Calculations on Mo in solid solution in NbC (Fm-3m) (chemical-potential range limited by precipitation of the pure elements or by vacancies forming spontaneously, without other compounds as competing phases) with optB86b-vdW on r²SCAN geometries (remark: the same calculation in r2SCAN missed its lab check; this route is in doubt) yield an activation energy for Nb-vacancy-mediated diffusion at equilibrium under Nb-rich conditions, referenced to the most stable site of 8.11 eV and a Q (V_Nb mechanism, equilibrium, C-rich, from the most stable site) of 7.98 eV. Calculations on Ag in solid solution in Nb2N (P-31m) (chemical-potential range limited by precipitation of the pure elements or by vacancies forming spontaneously, without other compounds as competing phases) with PBEsol on r²SCAN geometries (remark: the same calculation in r2SCAN missed its lab check) yield an activation energy for Nb-vacancy-mediated diffusion at equilibrium under Nb-rich conditions, referenced to the most stable site of 6.23 eV and a Q (V_Nb mechanism, equilibrium, N-rich, from the most stable site) of 4.62 eV.